Computed values

r2SCAN+rVV10 with independent particles and HSE06's gap, where absorption reaches 1 per μm predicts that GaAsO4 (No. 113) (gap: HSE06, wavelength: 589, thickness: 500) has a photon energy at which absorption reaches 1 per μm of 3.61 eV.

r2SCAN with independent particles and HSE06's gap, where absorption reaches 1 per μm predicts that delafossite CuAlO2 (R-3m) (gap: HSE06, wavelength: 589, thickness: 500) (remark: by direct transitions alone, 0.49 eV above the indirect gap) has a photon energy at which absorption reaches 1 per μm of 3.98 eV.

r2SCAN with independent particles and G0W0's gap, where absorption reaches 1 per μm predicts that C11H9O10 (No. 147) (gap: G0W0, wavelength: 589, thickness: 500) (remark: 1.46 eV above the gap) has a photon energy at which absorption reaches 1 per μm of 9.04 eV.

r2SCAN+rVV10 with independent particles and HSE06's gap, where absorption reaches 1 per μm predicts that Cd3MgCl8 (No. 166) (gap: HSE06, wavelength: 589, thickness: 500) has a photon energy at which absorption reaches 1 per μm of 5.35 eV.

r2SCAN with independent particles and HSE06's gap, where absorption reaches 1 per μm predicts that CsKMg2F6 (Fm-3m) (gap: HSE06, wavelength: 589, thickness: 500) has a photon energy at which absorption reaches 1 per μm of 8.93 eV.

r2SCAN with independent particles and HSE06's gap, where absorption reaches 1 per μm predicts that MgAl2S4 (I-4) (gap: HSE06, wavelength: 589, thickness: 500) (remark: by direct transitions alone, 0.52 eV above the indirect gap) has a photon energy at which absorption reaches 1 per μm of 4.97 eV.

r2SCAN with independent particles and HSE06's gap, where absorption reaches 1 per μm predicts that scheelite YLiF4 (gap: HSE06, wavelength: 589, thickness: 500) has a photon energy at which absorption reaches 1 per μm of 10.35 eV.

r2SCAN with independent particles and HSE06's gap, where absorption reaches 1 per μm gives double perovskite Ca3TeO6 (gap: HSE06, wavelength: 589, thickness: 500) (remark: by direct transitions alone, 0.51 eV above the indirect gap) a photon energy at which absorption reaches 1 per μm of 5.97 eV.